Simulation summary

Within HSE06 ΔSCF on r2SCAN+rVV10 geometries, a surface O atom (bonded to Hf, and to C of the adsorbate; accepting an H bond from O; 0.6 Å above the adsorbate-free surface's top heavy atom) beside reacted hexafluorobutadiene (split into C4F5 (on O) and F (on Hf)) on aminated monoclinic HfO2(001) slab with 3.8 NH2 and 3.8 OH per nm², both in bridge sites (θ = 0.95 nm⁻²) (remark: its lab check passed, but had no case like this; the surface is metastable, as it has a lower form; other products may be lower) is found to have an O 1s binding energy (referenced to the vacuum level of the adsorbate-free surface, calibrated to one measured line) of 535.63 eV and a XPS chemical shift of O 1s from the substrate component of 0.93 eV.